Ru (P63/mmc), Ti-F pair (Ti on Ru's site and F off-centre on a vacant Ru site), 96-site supercell, 3.11 Å apart, on lattice sites 2.65 Å apart, sharing no host neighbours, F beside 3 Ru
functional: r²SCAN
V_rel(pair) − ΣV_rel(isolated defects): 0.1 Å³
maximum host-atom displacement: 0.08 Å
partial charge on titanium from Bader analysis: 1.43 e
closest Ti-Ru contact: 2.63 Å
displacement of Ti from the ideal lattice site: 0.12 Å
partial charge on fluorine from Bader analysis: -0.69 e